Simulation summary

We ran RPBE-D3//r2SCAN+rVV10 on AlMe3 adsorbed on hydroxylated α-Al2O3(1-102), with 4.1 terminal OH and 4.1 bridging OH per nm² (coverage 0.82 per nm², intact) (remark: not checked against measurements; at best metastable, as a reacted form is lower in r2SCAN+rVV10) and found that its adsorption energy (against half a free Al2Me6 molecule) is -1.17 eV.

When AlMe2Cl adsorbed on α-cristobalite SiO2(101) with 4.9 Si-CH3 per nm² (coverage 0.61 per nm², intact) is calculated with ωB97M-V//r2SCAN+rVV10 (remark: not checked against measurements), the adsorption energy (against half a free [AlMe2Cl]2 molecule) is 0.15 eV.

When Al(CH3)3 adsorbed on the bare Mo(110) surface (undissociated, 0.89 molecules/nm²) is calculated with vdW-DF2 (remark: the same calculation in r2SCAN+rVV10 missed its lab check; at best metastable, as a reacted form is lower in r2SCAN+rVV10), the adsorption energy (against half a free Al2Me6 molecule) is -0.62 eV.

When one helium atom on suspended monolayer 1H-WS2 with a single top-side sulfur vacancy is calculated with HSE06-D3(BJ) on r2SCAN+rVV10 geometries (remark: r2SCAN+rVV10 missed its lab check on the few such cases measured), the adsorption energy (in its physisorption well on the upper side, negative if bound) is -0.028 eV.

When AlMe2Cl adsorbed on amorphous Si2N2O with 1.7 NH2, 3.4 OH and 3.4 NH per nm² (undissociated, 0.85 molecules/nm²) is calculated with r2SCAN+rVV10 (remark: not checked against measurements; one small patch, and a learned potential made the glass; the surface is metastable, as it has a lower form), the adsorption energy (against half a free [AlMe2Cl]2 molecule) is -0.92 eV.

We ran rev-vdW-DF2 on P adsorbed on Al/Sc-terminated Al3Sc(111) (P areal density 1.1 nm⁻², minimum-energy site) (remark: this method missed its lab check on pure metals) and found that its adsorption energy (P taken from gaseous PH3 minus 3/2 H2, negative if exothermic) is -1.36 eV.

We ran RPBE-D3(0) on r2SCAN+rVV10 geometries on an individual Kr atom on a suspended, defect-free hexagonal bilayer SiO2 membrane (remark: r2SCAN+rVV10 missed its lab check on the few such cases measured) and found that its adsorption energy (in its physisorption well, negative if bound) is -0.128 eV and its energy relative to the free gas (in its well within the opening) is 0.52 eV.

We ran RPBE-D3(0) on r2SCAN+rVV10 geometries on one CO molecule on free-standing monolayer h-BN with a triangular nine-atom hole (six B and three N) whose 9 rim atoms each carry one H (remark: r2SCAN+rVV10 missed its lab check on the few such cases measured) and found that its adsorption energy (in its physisorption well on the way in, negative if bound) is -0.202 eV, its energy relative to the free gas (in its well within the opening) is -0.204 eV and its adsorption energy (in its physisorption well on the way out, negative if bound) is -0.119 eV.

We ran vdW-DF2 on AlCl3/Cu(111), clean surface (undissociated, 1.14 molecules/nm²) (remark: the same calculation in r2SCAN+rVV10 missed its lab check) and found that its adsorption energy (against half a free Al2Cl6 molecule) is -0.22 eV.

When one H2 molecule on free-standing monolayer 1H-MoS2 with two S vacancies, one in each face and as close as they can be is calculated with HSE06-D3(BJ) on r2SCAN+rVV10 geometries (remark: r2SCAN+rVV10 missed its lab check on the few such cases measured; the molecule can also react with the sheet), the adsorption energy (in its physisorption well, negative if bound) is -0.107 eV.

We ran HSE06-D3//r2SCAN+rVV10 on Al(CH3)2Cl on mono-Cl-terminated Si(100)-2×1 (one Cl per dimer atom) (undissociated, 0.85 molecules/nm²) (remark: not checked against measurements; at best metastable, as a reacted form is lower in r2SCAN+rVV10) and found that its adsorption energy (against half a free [AlMe2Cl]2 molecule) is 0.24 eV.

When the reaction InCH3(g) → InCH3* (adsorption of a growth species) on GaN (0001) face covered with adsorbed hydrogen (θ_H = 0.75 ML, cell area 1.05 nm²) is calculated with rev-vdW-DF2//r2SCAN+rVV10 (remark: not checked against measurements), the adsorption energy (negative if bound) is -1.97 eV.

We ran RPBE on rescaled rev-vdW-DF2 geometries on atomic B on the ferromagnetic Co(0001) surface (2.1 B atoms/nm², most stable site) (remark: the same calculation in rev-vdW-DF2 missed its lab check on pure metals) and found that its adsorption energy (B taken from gaseous BH3 minus 3/2 H2, negative if exothermic) is -0.10 eV.

We ran RPBE-D3//r2SCAN+rVV10 on AlMe3 adsorbed on hydroxylated wurtzite ZnO(0001), with 5.6 bridging OH per nm² (undissociated, 0.92 molecules/nm²) (remark: not checked against measurements; partly dissociated, with a bond stretched by over 18%; the slab has an unscreened polarization field; at best metastable, as a reacted form is lower in r2SCAN+rVV10; a bond of the surface opens) and found that its adsorption energy (against half a free Al2Me6 molecule) is -1.95 eV.

We ran BEEF-vdW on rescaled rev-vdW-DF2 geometries on the chlorine atom adsorbed on the (111) surface of palladium (Cl areal density 1.7 nm⁻², minimum-energy site) (remark: the same calculation in rev-vdW-DF2 missed its lab check on pure metals) and found that its adsorption energy (Cl taken from gaseous HCl minus ½ H2, negative if exothermic) is -0.77 eV.

When AlCl3 adsorbed on amorphous Si3N4 with 4.3 NH2 and 4.3 NH per nm² (undissociated, 0.86 molecules/nm²) is calculated with rev-vdW-DF2//r2SCAN+rVV10 (remark: not checked against measurements; one small patch, and a learned potential made the glass; the surface is metastable, as it has a lower form), the adsorption energy (against half a free Al2Cl6 molecule) is -1.71 eV.